{"formula": "CsCl5", "sg": "C2/m, monoclinic", "xc": "HSE06", "calculated Eg (direct) [eV]": 3.60, "calculated E_gap with SO coupling [eV]": 3.50}
{"formula": "Mg6Zn7", "sg": "R-3m, rhombohedral", "xc": "r²SCAN", "CIELAB lightness": 93, "a* coordinate in CIELAB color space": 0.00, "colour coordinate b*": 0.00, "C* (CIELAB color)": 0.00}
{"formula": "WTe3SeBr", "sg": "P-1, triclinic", "xc": "r2SCAN+rVV10", "magnitude of e²qQ/h at the Br site [MHz]": 203, "highest-frequency Br NQR line [MHz]": 104}
{"formula": "Sc2PdSn", "sg": "P21/m, monoclinic", "xc": "r²SCAN", "shear elastic modulus [GPa]": 41.0, "E [GPa]": 107, "Poisson's ratio ν": 0.30, "theoretical density [g/cm³]": 6.24, "hydrostatic bulk modulus [GPa]": 88.1, "AU": 1.3}
{"formula": "Na3HgF6", "sg": "R3, rhombohedral", "xc": "r²SCAN", "formation energy per atom [eV/atom]": -2.3}
{"formula": "CuBrCl", "sg": "Cmc21", "xc": "r2SCAN+rVV10", "formation energy per atom [eV/atom]": -0.6}
{"formula": "LiHgPuO5", "sg": "C2/c, monoclinic", "xc": "r²SCAN", "magnetization M [Bohr magnetons per atom]": 0.0}
{"formula": "Ca4PdAg", "sg": "C2/c, monoclinic", "xc": "r²SCAN", "real relative permittivity (n² − k²) at 633 nm": -10, "Im(ε) at 633 nm": 6.3}
{"formula": "Zr4CN3", "sg": "Pm-3m, cubic", "xc": "r²SCAN", "⟨q_Bader⟩(Zr) [e]": 2.00, "⟨q_Bader⟩(C) [e]": -2.16, "⟨q_Bader⟩(N) [e]": -1.95}
{"formula": "Ti6V7", "sg": "R-3m, rhombohedral", "xc": "r²SCAN", "⟨q_Bader⟩(Ti) [e]": 0.70, "⟨q_Bader⟩(V) [e]": -0.60}
{"formula": "KLaP2Se6", "sg": "P21/c, monoclinic", "xc": "r2SCAN+rVV10 shifted to the HSE06 gap", "long-wavelength refractive index": 2.52, "optical permittivity ε_opt": 6.36, "RI at 589 nm": 2.71, "long-wavelength refractive-index anisotropy": 0.141, "birefringence value (Δn) at λ = 589 nm": 0.172, "Abbe number (νd)": 9.7}
{"formula": "K2PdI2Br2", "sg": "Pmm2, orthorhombic", "xc": "r2SCAN+rVV10", "shortest Pd–Br bond length [Å]": 2.50, "shortest Pd–I bond length [Å]": 2.60, "shortest K–Br bond length [Å]": 3.34}
{"formula": "RbTl(SeO4)2", "sg": "R-3, rhombohedral", "xc": "r2SCAN shifted to the HSE06 gap", "long-wavelength refractive index": 1.77, "optical permittivity ε_opt": 3.14, "RI at 589 nm": 1.81, "long-wavelength refractive-index anisotropy": 0.019, "birefringence value (Δn) at λ = 589 nm": 0.024, "Abbe number (νd)": 29}
{"formula": "Fr3Ni2F7", "sg": "I4/mmm", "xc": "r2SCAN+U", "maximum integrated spin magnetization within an atomic sphere [Bohr magnetons]": 1.73}
{"formula": "Gd3MnAlS7", "sg": "P63, hexagonal", "xc": "r²SCAN", "me* along c [m_e]": 2.1}
{"formula": "SrAg2GaAl", "sg": "Imm2, orthorhombic", "xc": "r²SCAN", "formation energy per atom [eV/atom]": -0.3}
{"formula": "La5Ag2Au5", "sg": "C2/m", "xc": "r²SCAN", "abs. cross section per particle volume (small sphere in water, 400–700 nm) [μm²/μm³]": 31, "abs. cross section per particle volume (small sphere in water, 700–1350 nm) [μm²/μm³]": 5.2}
{"formula": "ScZrPd", "sg": "Cmcm, orthorhombic", "xc": "r²SCAN", "abs. cross section per particle volume (small sphere in water, 400–700 nm) [μm²/μm³]": 18, "abs. cross section per particle volume (small sphere in water, 700–1350 nm) [μm²/μm³]": 4.5}
{"formula": "RbLi2Mg2F7", "sg": "I4/mmm, tetragonal", "xc": "r2SCAN + SOC", "spin-splitting energy ΔE (VB) [meV]": 0.00, "valence-band spin-splitting coefficient α [eV Å]": 0.00, "conduction-electron spin splitting [meV]": 0.00, "k-linear conduction-band spin-splitting coefficient [eV Å]": 0.00}
{"formula": "NdCrAsO", "sg": "P4/nmm, tetragonal", "xc": "r²SCAN", "CIELAB lightness": 57, "a* coordinate in CIELAB color space": 4, "colour coordinate b*": -5, "C* (CIELAB color)": 7}
{"formula": "AuNb(PO4)2", "sg": "C2/m", "xc": "r²SCAN", "effective mass of holes in a direction inclined at 16° to [101] [m_e]": 7.7, "effective mass of holes in the b direction [m_e]": 10, "effective mass of holes in a direction inclined at 19° to [10−1] [m_e]": 12}
{"formula": "Tl2ZrBr2Cl4", "sg": "C2/m, monoclinic", "xc": "r2SCAN+rVV10", "formation energy per atom [eV/atom]": -1.7}
{"formula": "Nb4Ru4Ir5", "sg": "I4/m, tetragonal", "xc": "r²SCAN", "CIELAB lightness": 83, "a* coordinate in CIELAB color space": -1, "colour coordinate b*": 0.00, "C* (CIELAB color)": 1}
{"formula": "Ta3NbMn4", "sg": "Pmmm", "xc": "r²SCAN", "cell volume per atom [A^3/atom]": 14}